Calculated properties

1. ordered In0.5Al1.5O3 (space group Cm, #8), -0.5% isotropic strain within the (001) plane: PBE+D3(BJ) strain energy 0.437 meV per atom, average in-plane stress (tensile positive) -1.339 GPa
2. LiNi3AlO5 (space group C2/m, #12): PBE+U magnetic moment per atom 0.00 μB per atom